Within PET-OMat-S (machine-learned potential), SnGeGaSb3Te8 (Pm) is found to have a volume of 30.9 Å³ per atom.
Within LDA, GaAlAsSb (P3m1, no. 156) ((0001) biaxial strain, ε = +1%) is found to have a volume of 25.3 Å³ per atom.
Within revTPSS, TiMoSe2Te2 (Pm, no. 6) (remark: doubtful: it includes the strain energy of another functional's geometry) is found to have a formation energy of -0.59 eV per atom.
wurtzite magnesium oxide ((11-20) biaxial strain, ε = -1.5%) was studied in HSE06, where its calculated smallest direct gap equals 5.101 eV. When unstrained MgO (Fm-3m) is measured, the band gap is 7.83 eV.
Within LDA, FeCoSi4 (R-3m, no. 166) is found to have a density of states within about 0.2 eV of the Fermi level of 0.587 states/eV per atom.
Within PBEsol, Hf3Co3Ge2Si (P-6) is found to have a net magnetic moment of 0.03 μB per atom.
Within r2SCAN, WMo2Si6 (C222, no. 21) (ε_[001] = -2.4%, uniaxial) is found to have an energy relative to the unstrained cell of 9.754 meV/atom and a uniaxial stress, positive in tension of -9.901 GPa.
Bi5Sb3Te12 (Pm) was studied in GFN1-xTB (tight binding) (remark: doubtful: it relaxed to a cell whose proportions differ from the given one's by over 8%; without LO-TO splitting), where its highest zone-center phonon frequency equals 195 cm⁻¹.